First-principles data

With r²SCAN+U, we obtain for rhombohedral CoAuO$_2$ (R$\bar{3}$m, #166) an average on-site IFC (Co) of 483 N/m, an average on-site IFC (Au) of 204 N/m and an average on-site IFC (O) of 286 N/m.
Calculations on orthorhombic Cu$_2$MgSiSe$_2$S$_2$ (Fmm2, #42) with r2SCAN yield an average on-site IFC (Cu) of 63 N/m, an average on-site IFC (Mg) of 93 N/m, an average on-site IFC (Si) of 254 N/m, an average on-site IFC (Se) of 152 N/m and an average on-site IFC (S) of 162 N/m.
Calculations on monoclinic ZrSe$_2$S (P2$_1$/m, #11) with r²SCAN+rVV10 yield an average on-site IFC (Zr) of 214 N/m, an average on-site IFC (Se) of 133 N/m and an average on-site IFC (S) of 141 N/m.
Calculations on trigonal SbSe (P$\bar{3}$m1, #164) with r²SCAN+rVV10 yield an average on-site IFC (Sb) of 86 N/m and an average on-site IFC (Se) of 65 N/m.
Calculations on tetragonal Sc$_4$Ge$_2$O (I4/mmm, #139) with r2SCAN yield an average on-site IFC (Sc) of 122 N/m, an average on-site IFC (Ge) of 101 N/m and an average on-site IFC (O) of 188 N/m.
With r2SCAN, we obtain for CdSO₄·H₂O (P2₁/c, No. 14) an average on-site IFC (Cd) of 138 N/m, an average on-site IFC (H) of 245 N/m, an average on-site IFC (S) of 1211 N/m and an average on-site IFC (O) of 393 N/m.
Calculations on ZrF4 (P21/c) with r2SCAN yield an average on-site IFC (Zr) of 423 N/m and an average on-site IFC (F) of 137 N/m.
With r²SCAN+U, we obtain for SrZnMn(PO4)2 (P-1) an average on-site IFC (Sr) of 95 N/m, an average on-site IFC (Zn) of 169 N/m, an average on-site IFC (Mn) of 152 N/m, an average on-site IFC (P) of 994 N/m and an average on-site IFC (O) of 328 N/m.
Calculations on triclinic titanium azide trichloride (P$\bar{1}$, #2) with r²SCAN+rVV10 yield an average on-site IFC (Ti) of 276 N/m, an average on-site IFC (N) of 705 N/m and an average on-site IFC (Cl) of 96 N/m.
With r2SCAN, we obtain for Zn2Al2S5 (P21) an average on-site IFC (Zn) of 110 N/m, an average on-site IFC (Al) of 209 N/m and an average on-site IFC (S) of 160 N/m.
With r²SCAN+rVV10, we obtain for monoclinic IrS$_4$ (P2$_1$/c, #14) an average on-site IFC (Ir) of 279 N/m and an average on-site IFC (S) of 179 N/m.
With r2SCAN, we obtain for orthorhombic CuSi$_2$P$_3$ (Imm2, #44) an average on-site IFC (Cu) of 117 N/m, an average on-site IFC (Si) of 235 N/m and an average on-site IFC (P) of 217 N/m.
With r2SCAN, we obtain for monoclinic Sr$_2$(CN$_2$)Cl$_2$ (C2/m, #12) an average on-site IFC (Sr) of 93 N/m, an average on-site IFC (C) of 868 N/m, an average on-site IFC (N) of 482 N/m and an average on-site IFC (Cl) of 50 N/m.
Calculations on tetragonal BeCdSi$_2$P$_4$ (I$\bar{4}$, #82) with r2SCAN yield an average on-site IFC (Be) of 110 N/m, an average on-site IFC (Cd) of 128 N/m, an average on-site IFC (Si) of 242 N/m and an average on-site IFC (P) of 206 N/m.
Calculations on monoclinic LuTiO$_3$Cl (C2/m, #12) with r2SCAN yield an average on-site IFC (Lu) of 223 N/m, an average on-site IFC (Ti) of 360 N/m, an average on-site IFC (O) of 221 N/m and an average on-site IFC (Cl) of 72 N/m.
Calculations on monoclinic Ag$_2$HgSiTeS$_3$ (Cm, #8) with r²SCAN+rVV10 yield an average on-site IFC (Ag) of 50 N/m, an average on-site IFC (Hg) of 62 N/m, an average on-site IFC (Si) of 254 N/m, an average on-site IFC (Te) of 125 N/m and an average on-site IFC (S) of 142 N/m.
Calculations on triclinic Gd$_3$AlCrS$_7$ (P1, #1) with r2SCAN yield an average on-site IFC (Gd) of 114 N/m, an average on-site IFC (Al) of 218 N/m, an average on-site IFC (Cr) of 113 N/m and an average on-site IFC (S) of 121 N/m.
Calculations on rhombohedral AuScS$_2$ (R$\bar{3}$m, #166) with r2SCAN yield an average on-site IFC (Au) of 113 N/m, an average on-site IFC (Sc) of 134 N/m and an average on-site IFC (S) of 153 N/m.
With r2SCAN, we obtain for monoclinic BaSr(CO$_3$)$_2$ (C2/c, #15) an average on-site IFC (Ba) of 95 N/m, an average on-site IFC (Sr) of 120 N/m, an average on-site IFC (C) of 888 N/m and an average on-site IFC (O) of 375 N/m.
Calculations on monoclinic BaSrAs$_4$ (Pm, #6) with r²SCAN+rVV10 yield an average on-site IFC (Ba) of 78 N/m, an average on-site IFC (Sr) of 76 N/m and an average on-site IFC (As) of 100 N/m.
Calculations on K5AuO2I2 (Pbam) with r²SCAN+rVV10 yield an average on-site IFC (K) of 37 N/m, an average on-site IFC (Au) of 200 N/m, an average on-site IFC (O) of 124 N/m and an average on-site IFC (I) of 36 N/m.
Calculations on AgZnInF6 (P-31c) with r2SCAN yield an average on-site IFC (Ag) of 51 N/m, an average on-site IFC (Zn) of 176 N/m, an average on-site IFC (In) of 344 N/m and an average on-site IFC (F) of 107 N/m.
Calculations on rhombohedral C$_2$H$_3$O$_3$PPb (R$\bar{3}$, #148) with r²SCAN+rVV10 yield an average on-site IFC (Pb) of 120 N/m, an average on-site IFC (H) of 220 N/m, an average on-site IFC (C) of 767 N/m, an average on-site IFC (P) of 928 N/m and an average on-site IFC (O) of 311 N/m.
Calculations on monoclinic CH$_5$ClNO$_3$PZn (P2$_1$/c, #14) with r²SCAN+rVV10 yield an average on-site IFC (N) of 975 N/m, an average on-site IFC (H) of 247 N/m, an average on-site IFC (Zn) of 180 N/m, an average on-site IFC (C) of 774 N/m, an average on-site IFC (P) of 992 N/m and an average on-site IFC (O) of 350 N/m.